Simulation summary

MACE-MPA-0 (machine-learned potential) predicts that orthorhombic Ta8C3N5 in Pmmm (Pmmm order with 54% unlike pairs) has an energy measured from that of the Pmmm ordering with an unlike-pair fraction of 58% of 14.14 meV atom⁻¹.